Within r2SCAN meta-GGA, KCu3Se2 (space group C2/m, monoclinic) is found to have an electron effective mass of 0.22 m₀.
SrAuAl4Ge2 (space group R-3m, rhombohedral) was studied in r2SCAN meta-GGA, where its mean atoms-in-molecules (AIM) charge on Sr equals 1.38 e, its mean atoms-in-molecules (AIM) charge on Au equals -3.81 e, its mean atoms-in-molecules (AIM) charge on Al equals 1.81 e and its mean atoms-in-molecules (AIM) charge on Ge equals -2.40 e.
Pt9Cu2Zn (space group P4/mmm) was studied in r2SCAN meta-GGA, where its calculated energy gap equals 0.00 eV.
Within r2SCAN+rVV10, Na3BaSr2BiAs2 (space group Amm2, orthorhombic) is found to have a formation energy from the elements of -1.01 eV atom⁻¹.
Within r2SCAN meta-GGA, Y5Al2Sb (space group I4/mcm) is found to have an Y spin moment magnitude (with SOC) of 0.18 μB and a net spin moment μ_S from a spin-orbit calculation of 2.00 μB per formula unit.
TiTaCo2 (space group P4/mmm) was studied in r2SCAN meta-GGA, where its Fermi-level density of states g(E_F) in the presence of SOC equals 0.70 per eV per atom and its cohesive energy per atom with spin-orbit coupling (SOC) equals 5.66 eV atom⁻¹.
Within r2SCAN meta-GGA, Sr3Ac2N4 (space group C2/m) is found to have a number of electrons in occupied 6d states per Ac atom of 1.9, an Ac 6d-band center vs. E_F (occupied states) of -2.24 eV, a number of electrons in occupied 5f states per Ac atom of 0.5, an Ac 5f-band center vs. E_F (occupied states) of -2.08 eV, a number of electrons in occupied 2p states per N atom of 4.3 and a N 2p-band center vs. E_F (occupied states) of -1.06 eV.
Within r2SCAN+rVV10, Ba2MnSe3 (space group Cmcm, orthorhombic) is found to have a m_e* (DOS) of 0.58 m₀, an effective DOS N_c (T = 300 K) of 1.1e+19 cm⁻³, an energy of the next same-spin conduction band above the lowest conduction band of 0.33 eV, a hole effective mass of 3.8 m₀, a hole DOS mass m_dh of 5.6 m₀ and an effective density of states for holes at room temperature of 3.3e+20 cm⁻³.